Formula; Space group; Functional; Result
Zr6InBi2; P-62m; r²SCAN; heat of formation -0.4 eV/atom
LaIrC2; Amm2; r²SCAN; "per-atom electron population of the occupied La(5d) states 1.8; mean energy of the filled lanthanum 5d states measured from the Fermi level -3.65 eV; per-atom electron population of the occupied La(4f) states 0.2; mean energy of the filled lanthanum 4f states measured from the Fermi level -2.25 eV; per-atom electron population of the occupied Ir(5d) states 7.7; mean energy of the filled iridium 5d states measured from the Fermi level -3.03 eV"
La2O2(O2); C2/m; r²SCAN; "effective hole mass parallel to b 1.5 m₀; mh at 25° to [100] 2.4 m₀; hole mass 25° off the ab-plane normal 12 m₀"
C14H12Br2HgN2O4; C2/c; r2SCAN+rVV10; "theoretical minimum direct energy gap 3.47 eV; theoretical energy gap including spin-orbit interaction 3.38 eV"
Zr3Cu3Al2; P63/mcm; r²SCAN; "zirconium 4d density of states at the Fermi energy per eV per zirconium atom 1.25; copper 3d density of states at the Fermi energy per eV per copper atom 0.19; aluminum 3p density of states at the Fermi energy per eV per aluminum atom 0.38"
LaFeSi2; R-3m; r²SCAN; "principal component of the electric field gradient at the lanthanum site 1.87 ×10²¹ V/m²; EFG asymmetry (La) 0.13; La quadrupolar coupling magnitude 9.33 MHz; La NQR frequency ν_NQR (highest line) 2.00 MHz; principal component of the electric field gradient at the iron site 5.56 ×10²¹ V/m²; EFG asymmetry (Fe) 0.57"
MgNiCuGa; F-43m; r²SCAN; "nickel 3d density of states at the Fermi energy per eV per nickel atom 0.56; copper 3d density of states at the Fermi energy per eV per copper atom 0.090; gallium 4s density of states at the Fermi energy per eV per gallium atom 0.067; gallium 4p density of states at the Fermi energy per eV per gallium atom 0.46"
BaNiGa6; P4/mmm; r²SCAN; density of electronic states at εF 0.26 per eV per atom
ScHf2AgN; P4/mmm; r²SCAN; "Drude plasma energy ħΩ_p 3.27 eV; rms band velocity at the Fermi level 4.47 ×10⁵ m/s; resistivity–mean free path product (ρλ) 21.3 ×10⁻¹⁶ Ω m²; smallest principal plasma frequency 2.65 eV; highest plasma frequency ωp in any direction 3.54 eV; product of resistivity and electron mean free path along the most favourable axis 19.1 ×10⁻¹⁶ Ω m²"
Cu5Au7Sn; Imm2; r²SCAN; "per-atom electron population of the occupied Cu(3d) states 9.8; mean energy of the filled copper 3d states measured from the Fermi level -2.60 eV; per-atom electron population of the occupied Au(5d) states 9.7; mean energy of the filled gold 5d states measured from the Fermi level -4.57 eV; per-atom electron population of the occupied Sn(5s) states 1.8; mean energy of the filled tin 5s states measured from the Fermi level -6.65 eV"
ordered Hg0.5Cd0.5Se; Cm; r2SCAN+rVV10 shifted to the HSE06 gap; "theoretical offset of the absorption onset above the band gap 0.04 eV; direct absorption edge (α = 10 μm⁻¹) 2.23 eV; α at 589 nm (direct transitions only) 9.3 per μm; ideal PCE at 0.5 μm absorber thickness (direct transitions only) 21.3 %"
Mg2AuIn; P4/mmm; r²SCAN; DOS at EF with SOC 0.32 per eV per atom
Cs2NaGa3F12; R-3m; r²SCAN; "hole eff. mass (ab plane) 20 m₀; hole eff. mass (c direction) 5.6 m₀"
La3Cu4Ga2; C2/m; r²SCAN; "imaginary part of the interband dielectric function at 0.5 eV 72; imaginary part of the interband dielectric function at 0.75 eV 69; imaginary part of the interband dielectric function at 1 eV 45; imaginary part of the interband dielectric function at 1.25 eV 32; imaginary part of the interband dielectric function at 1.5 eV 26; imaginary part of the interband dielectric function at 2 eV 16"
MnRh4Al5; P4/mmm; r²SCAN; "L* value 74; a* 3; yellowness (b*) 3; CIELAB chroma 4"
La2PtCuGe4; Amm2; r²SCAN; "elastic constant C11 149 GPa; elastic constant C12 59.9 GPa; elastic constant C13 78.7 GPa; elastic constant C22 140 GPa; elastic constant C23 69.8 GPa; elastic constant C33 170 GPa"